A molybdenum-on-titanium substitution ($\mathrm{Mo_{Ti}}$) in ilmenite nickel titanium oxide (space group R$\bar{3}$) (dopant: Mo, 25%) was studied in MS1 (remark: not the ground state; doubtful), where its total magnetic moment per cell equals 6 μB and its largest single-site spin moment (m$_{max}$) equals 1.655 μB.

A (100) slab of Nb$_5$Pd$_2$ (space group I4/mmm) (slab thickness = 4.9 Å) was studied in rev-vdW-DF2 (remark: doubtful: it includes the strain energy of another functional's geometry), where its surface formation energy equals 2.50 J/m².